compound & symmetry & case & method & remark & E$_f$ [eV] \\
\hline
L21 InAu$_2$Zr & - & neutral In vacancy ($\mathrm{V_{In}}$), 32-atom supercell, elemental reference states & MACE-MPA-0 (machine-learned potential) & - & 0.91 \\
Mg2MnAu9 & P4/mmm & neutral Au vacancy (site 2 of 4), 24-atom cell, from the pure elements & r²SCAN+rVV10 & doubtful: it includes the strain energy of another functional's geometry & 0.81 \\
Hg3ZnS2Se2 & Cmm2 & neutral Zn vacancy, 32-atom cell, from the pure elements & DFT (r2SCAN) & - & 3.46 \\
Ti$_2$Hf$_4$CN$_5$ & P3m1 & neutral Hf vacancy ($\mathrm{V_{Hf}}$) (site 4 of 4), 48-atom supercell, elemental reference states & SOGGA & - & 6.06 \\
BiIn$_3$Te$_4$ & I4/mmm & neutral antisite Bi on the Te sublattice ($\mathrm{Bi_{Te}}$) (next to 1 Bi and 5 In), 32-atom supercell, elemental reference states & SG4 & doubtful: it includes the strain energy of another functional's geometry & 0.53 \\
Sn$_3$TeSe$_3$ & P2$_1$/m & neutral Se vacancy ($\mathrm{V_{Se}}$) (4-fold site), 28-atom supercell, elemental reference states & BEEF-vdW & doubtful: it includes the strain energy of another functional's geometry & 0.60 \\
AlGa$_5$P$_4$Sb$_2$ & Pmm2 & neutral Al vacancy ($\mathrm{V_{Al}}$), 48-atom supercell, elemental reference states & DFT (PBEsol) & doubtful & 4.00 \\
Pb$_2$CaTe$_3$ & P$\bar{3}$m1 & neutral Ca vacancy ($\mathrm{V_{Ca}}$), 24-atom supercell, elemental reference states & DFT (PBEsol) & - & 4.62 \\
BaRh3Ge2 & Imma & neutral Rh vacancy (site 1 of 2), 36-atom cell, from the pure elements & PET-MAD-S 1.6 (machine-learned potential) & - & 1.53 \\
AgPtSc & P4/nmm & neutral Sc vacancy ($\mathrm{V_{Sc}}$), 24-atom supercell, elemental reference states & DFT (PBEsol) & - & 4.02 \\
Sn$_2$Cu$_2$Au$_3$Ag & Pm & neutral Sn vacancy ($\mathrm{V_{Sn}}$) (8-fold site), 32-atom supercell, elemental reference states & DFT (r2SCAN) & doubtful: it includes the strain energy of another functional's geometry & 0.58 \\
W$_2$SeTe$_3$ & P$\bar{6}$m2 & neutral antisite Se on the W sublattice ($\mathrm{Se_{W}}$) (site 3 of 3), 48-atom supercell, elemental reference states & hybrid DFT (HSE06) & doubtful: it includes the strain energy of another functional's geometry & 2.96 \\
La2Pd3InSn4 & P-4m2 & neutral Pd vacancy (5-fold site), 30-atom cell, from the pure elements & WC & doubtful: it includes the strain energy of another functional's geometry & 1.13 \\
Pd$_6$CrV & P4/mmm & neutral interstitial C ($\mathrm{C_{i}}$), 32-atom supercell, elemental reference states & DFT (PBEsol) & - & 1.09 \\
Nb$_3$HfCa$_4$N$_8$ & R$\bar{3}$m & neutral antisite Nb on the Ca sublattice ($\mathrm{Nb_{Ca}}$) (site 1 of 2), 32-atom supercell, elemental reference states & DFT (r2SCAN) & - & 1.42 \\
Bi$_2$Sr$_2$O$_2$Te$_3$ & C2/m & neutral antisite Bi on the Sr sublattice ($\mathrm{Bi_{Sr}}$), 27-atom supercell, elemental reference states & SevenNet-l3i5 (machine-learned potential) & - & 3.93 \\
KH3Cu2Se2O10 & C2/m & neutral H vacancy (2-fold site), 36-atom cell, from the pure elements & DFT (PBEsol) & - & 2.18 \\
CuTi$_4$Si$_4$ & C2/m & neutral Si vacancy ($\mathrm{V_{Si}}$) (9-fold site), 27-atom supercell, elemental reference states & hybrid DFT (HSE06) & doubtful: it includes the strain energy of another functional's geometry & 3.23 \\
TiZrCSe & P$\bar{6}$m2 & neutral native Zr interstitial ($\mathrm{Zr_{i}}$), 32-atom supercell, elemental reference states & PET-OMat-S (machine-learned potential) & - & 7.11 \\
RhSr$_3$N$_3$ & P6$_3$/m & neutral N vacancy ($\mathrm{V_{N}}$), 28-atom supercell, elemental reference states & hybrid DFT (HSE06) & doubtful: it includes the strain energy of another functional's geometry & 0.85 \\
InNi$_2$PdSb & P3m1 & neutral In vacancy ($\mathrm{V_{In}}$), 30-atom supercell, elemental reference states & DFT (PBEsol) & - & 2.98 \\
Sn$_2$Hf$_2$S$_3$Se$_5$ & P3m1 & neutral antisite Se on the Sn sublattice ($\mathrm{Se_{Sn}}$) (next to 6 Se), 36-atom supercell, elemental reference states & PET-OMat-S+D3(BJ) (machine-learned potential) & - & 1.50 \\
Ga$_2$Cu$_5$Au & I4/mmm & neutral antisite Cu on the Ga sublattice ($\mathrm{Cu_{Ga}}$), 32-atom supercell, elemental reference states & optPBE-vdW & doubtful: it includes the strain energy of another functional's geometry & 0.01 \\
ZnCuY$_2$As$_2$O$_2$ & P$\bar{4}$m2 & neutral antisite Cu on the Y sublattice ($\mathrm{Cu_{Y}}$), 32-atom supercell, elemental reference states & DFT (r2SCAN) & - & 7.80 \\
RhNaSe$_2$ & R$\bar{3}$m & neutral antisite Se on the Rh sublattice ($\mathrm{Se_{Rh}}$), 28-atom supercell, elemental reference states & hybrid DFT (HSE06) & doubtful: it includes the strain energy of another functional's geometry & 3.52 \\
Ni2GaGeO6 & R3 & neutral Ni vacancy (site 1 of 2), 40-atom cell, from the pure elements & DFT (PBEsol) & - & 1.46 \\
GaPt$_6$Ba$_2$Ge & R$\bar{3}$m & neutral Ba vacancy ($\mathrm{V_{Ba}}$), 30-atom supercell, elemental reference states & r²SCAN+D3(BJ)-ATM & - & 4.42 \\
AlLa$_2$Ge$_2$ & P4/mbm & neutral antisite Al on the Ge sublattice ($\mathrm{Al_{Ge}}$), 30-atom supercell, elemental reference states & DFT-LDA & doubtful: it includes the strain energy of another functional's geometry & 0.58 \\
Ga$_8$InAg$_6$ & R$\bar{3}$ & neutral Ga vacancy ($\mathrm{V_{Ga}}$) (9-fold site), 30-atom supercell, elemental reference states & r²SCAN+D3(BJ) & doubtful & 0.37 \\
Sr3NbAl2O9 & P-3m1 & neutral Sr vacancy (site 2 of 2), 45-atom cell, from the pure elements & r²SCAN-L & doubtful: it includes the strain energy of another functional's geometry & 8.82 \\
Sc$_2$Y$_2$Ge$_2$N & I4/mmm & neutral interstitial C ($\mathrm{C_{i}}$), 35-atom supercell, elemental reference states & PET-MAD-S 1.6 (machine-learned potential) & - & 1.47 \\
Cu2GeTe3 & Cc & neutral H interstitial, 36-atom cell, from the pure elements & TM & doubtful: it includes the strain energy of another functional's geometry & 0.94 \\